Simulation summary

Calculations on the band of the O-H stretch of weakly hydrogen-bonded OH bonded to Si (one mode per cell) at the reacting site before the step O-MoCl4* + H2O → O-MoCl3(OH)* + HCl (earlier: MoCl5 binds at O-H and loses Cl as HCl) on α-cristobalite SiO2(101) with 4.9 single silanols per nm² (1.6 nm² cell) with r²SCAN+rVV10 (remark: such values missed their lab check in r2SCAN+rVV10) yield a ν̃_harm of 3696 cm^-1 and a harmonic freq. (deuterated, H → D) of 2692 cm^-1.

Calculations on the band of the Ga-O stretch of OH bonded to Ga (the lower in wavenumber of 2 such; one mode per cell) at the reacting site after the step O-H* + O-AlMe2* → (O)2AlMe* + CH4 (earlier: AlMe3 monomer binds at O-H and loses Me as CH4) on InGaZnO$_{4}$ (amorphous, surface OH: 6.9 nm⁻²) (A$_{cell}$ = 1.2 nm²) with rev-vdW-DF2 (remark: such values missed their lab check in r2SCAN+rVV10; one small patch, and a learned potential made the glass; the product may have lower forms) yield a ν̃_harm of 588 cm^-1.

Calculations on the band of the symmetric W-C stretch of C bonded to O and W (one mode per cell) at the reacting site after the step W(CO)6 → W(CO)5* + CO* on bare Ru(0001) (1.0 nm² cell) with rev-vdW-DF2 (remark: such values missed their lab check in r2SCAN+rVV10; the product may have lower forms) yield a ν̃_harm of 427 cm^-1.

Calculations on the band of the symmetric N-H stretch of weakly hydrogen-bonded NH2 bonded to Si (one mode per cell) at the reacting site after the step N-H* + N-HfCl3* → (N)2HfCl2* + HCl (earlier: HfCl4 binds at N-H and loses Cl as HCl) on β-Si3N4(0001) with 6.0 NH2 and 6.0 NH per nm² (1.5 nm² cell) with rev-vdW-DF2 (remark: such values missed their lab check in r2SCAN+rVV10; the product may have lower forms) yield a ν̃_harm of 3447 cm^-1.

With r²SCAN+rVV10, we obtain for a gain peak (mostly the Si-H stretch of SiH bonded to three Si) in the infrared difference spectrum (after less before, reacting groups only, field normal to the surface, 20 cm-1 line width) of the step Ge2H6(g) → GeH3* + GeH3* (at two bonded surface atoms (bare Ge and bare Ge)) on otherwise H-covered Si(110) (1.3 nm² cell) (remark: the product may have lower forms) a ν̃_harm of 2177 cm^-1.